Computed values

| formula | symmetry | case | experimental value | functional | remark | mean electron effective mass [m_e] |
|---|---|---|---|---|---|---|
| Sn2NiF6 | P-3, no. 147 | - | - | LDA+U | - | 1.65 |
| Cd3SnAt8 | Pm, no. 6 | - | - | DFT-HSE06 | - | 0.23 |
| Hf2ZrS2Se4 | C2/m, no. 12 | - | - | HSE06+D3 | doubtful | 0.52 |
| Ca2HgI4 | R-3m | sheet, 2 layers | - | r²SCAN+rVV10 | - | 0.57 |
| LuWN3 | C2/c, no. 15 | - | - | DFT-PBEsol | doubtful | 1.29 |
| SnZrO3 | R-3, no. 148 | 2D sheet, 3-layer-thick film | - | rVV10 | - | 1.18 |
| KNa2P | Pmmn, no. 59 | - | - | PBEsol+D3(BJ) | doubtful: the gap is so narrow that the bands may be inverted | 0.08 |
| Mg2CdHgSeTe3 | Pm, no. 6 | - | - | DFT-HSE06 | - | 0.14 |
| NaCa3Bi2H | Immm, no. 71 | - | - | DFT-r2SCAN | - | 0.58 |
| Lu3In3Te2Se4 | P1, no. 1 | - | - | DFT-PBEsol | doubtful: it relaxed to a cell whose proportions differ from the given one's by over 8% | 0.28 |
| Na3Ba3SbBi2 | P-62m, no. 189 | - | - | BEEF-vdW | - | 0.10 |
| Cs2SnPbSe6 | P1, no. 1 | - | - | MGGAC | doubtful | 0.67 |
| YHSe2 | P2_1/m, no. 11 | - | - | rVV10 | - | 1.02 |
| InSbO3 | R-3, no. 148 | 2D sheet, 2-layer-thick film | - | DFT-r2SCAN | - | 1.27 |
| alpha-PbO2-type germanium dioxide | - | - | - | SCAN | - | 0.24 |
| Cs2MnBr6 | Fm-3m, no. 225 | - | - | DFT-r2SCAN | - | 0.71 |
| YSc4AlN6 | C2/m | - | - | HISS | doubtful | 0.31 |
| BaSnNb2O8 | C2/m, no. 12 | - | - | HSE03 | doubtful | 2.01 |
| InGa5PAs5 | P1, no. 1 | - | - | DFT-PBEsol | - | 0.03 |
| Ag2TeS2Se | Cmc2_1, no. 36 | - | - | DFT-PBEsol | - | 1.32 |
| beta-silicon nitride | - | - | Si3N4 (amorphous): electron mass = 0.5 m_e (film, approximate value) | MS2 | - | 0.50 |
| Cd4ZnS3Se2 | Cm, no. 8 | - | - | DFT-PBEsol | - | 0.09 |
| In2S3 | Cmc21 | sheet, 2 layers | - | rVV10 | - | 0.18 |
| In3Ga5Se4S4 | Pm, no. 6 | 2D sheet, 2-layer-thick film | - | rVV10 | - | 0.17 |
| K2CdGeSe3S | Cm, no. 8 | - | - | DFT (LDA) | doubtful | 0.50 |
| Pb3Sn2SeTe4 | Imm2, no. 44 | - | - | DFT-r2SCAN | - | 0.15 |
| Ca3Hf2TiIr3Ga3 | Imm2, no. 44 | - | - | TM | - | 0.95 |
| CuI2Br | P21/m | - | - | DFT-PBEsol | - | 1.93 |
| V4O2H7F | P1, no. 1 | - | - | HISS | doubtful | 2.16 |
| Sr2TeH2 | I4/mmm, no. 139 | - | - | r²SCAN+D3(BJ)-ATM+SOC | doubtful | 0.41 |
| silicon monoselenide (SiSe) | Cmc2_1, no. 36 | 2D sheet, 2-layer-thick film | - | rVV10 | - | 0.35 |
| Sc2Ag2CrW3O16 | P-4m2 | - | - | DFT-PBEsol | doubtful | 5.16 |